When a substrate-free Hf<sub>0.5</sub>Zr<sub>0.5</sub>O<sub>2</sub> film with a thickness of 5 cation layers, cut parallel to the (111) plane of the polar Pca21 crystal (spontaneous polarization along c, Hf/Zr/Hf/Zr plane sequence, top and bottom surfaces each with 6 H<sub>2</sub>O added per 45 Å²) is calculated with r2SCAN+rVV10 (remark: not checked against measurements), the cation layer 1 effective coordination number (layers numbered from the +P face) is 6.4, the cation layer 2 effective coordination number (layers numbered from the +P face) is 6.5, the cation layer 3 effective coordination number (layers numbered from the +P face) is 6.6, the cation layer 4 effective coordination number (layers numbered from the +P face) is 6.6 and the cation layer 5 effective coordination number (layers numbered from the +P face) is 6.7.
When a freestanding (-101)-oriented monoclinic HfO<sub>2</sub> (P21/c) thin film with a thickness of 8 cation layers (O adatoms bound as peroxide, 1 per 35 Å² on each surface) is calculated with r2SCAN+rVV10 (remark: not checked against measurements), the effective coordination number (ECoN) of cation layer 1, counted from the surface (average of the two surfaces) is 5.6, the effective coordination number (ECoN) of cation layer 2, counted from the surface (average of the two surfaces) is 6.8, the effective coordination number (ECoN) of cation layer 3, counted from the surface (average of the two surfaces) is 6.7 and the effective coordination number (ECoN) of cation layer 4, counted from the surface (average of the two surfaces) is 6.8.